{"compound": "p(2×2)-reconstructed Si(100) (initially bare, buckled dimers) after an uptake of 8.5 F atoms nm⁻²", "system": "one impact of a neutral 25 eV Ar atom, normal incidence at 0 K, aimed 0.1 Å off the highest Si, the path missing an F 1.4 Å above the top by 0.78 Å and a top-level Si by 0.10 Å, when the force on the projectile is largest", "method": "PBEsol on r2SCAN geometries", "remark": "not checked against measurements; one trajectory, not a mean", "potential energy U, with U = 0 for the slab at rest and the projectile infinitely far away [eV]": 7.11}
{"compound": "clean TiN(100)", "system": "one impact of a neutral 35 eV Ar atom, normal incidence, impact parameter 1.08 Å to a topmost N and 1.12 Å to Ti at 0.2 Å below the top, T = 0 K, at maximum force on the projectile", "method": "PBEsol on r2SCAN geometries", "remark": "not checked against measurements; one trajectory, not a mean", "potential energy U, with U = 0 for the slab at rest and the projectile infinitely far away [eV]": 16.81}
{"compound": "(2×1)-reconstructed Si0.5Ge0.5(100) surface with every dimer atom capped by a single Cl", "system": "one impact of a neutral 25 eV Xe atom, impinging normally, impact parameters 0.53 Å (Cl, 2.0 Å above the top) and 1.22 Å (Ge, at the top), slab 0 K, at the peak-force instant for the projectile", "method": "r2SCAN", "remark": "not checked against measurements; one trajectory, not a mean", "potential energy U, with U = 0 for the slab at rest and the projectile infinitely far away [eV]": 9.03}
{"compound": "clean β-Si3N4 (0001) surface after reconstruction", "system": "one impact of a neutral 25 eV Br atom, impacting along the normal, in-plane distances 1.78 Å from N (0.8 Å below the top) and 0.46 Å from Si (1.9 Å below the top), at 0 K, when the force on the projectile peaks", "method": "r2SCAN", "remark": "not checked against measurements; one trajectory, not a mean", "potential energy U, with U = 0 for the slab at rest and the projectile infinitely far away [eV]": 10.30}